- Mo2Ce2C3 (C2/m): DFT (r2SCAN) magnetic moment 0.0 μB per atom
- GaV3O8 (Cm): r2SCAN+U (remark: the magnetic order is undecided) magnetic moment 0.2 μB per atom
- Nd8Ag7NaCs16Br48 (Fm-3m): HSEsol (remark: 4f moments left out) magnetic moment 0.0 μB per atom
- ZnMg4Se5 (P3m1): r2SCAN+rVV10 magnetic moment 0.0 μB per atom